{"formula": "a CuInP2S6-type monolayer of CuInP2S6", "case": "at -4% biaxial strain, uniform polarization reversal at fixed lattice", "xc": "HSE06 on r2SCAN+rVV10 geometries", "remark": "not checked against measurements; not at this method's own saddle", "switching barrier [meV per 10-atom cell]": 70.26}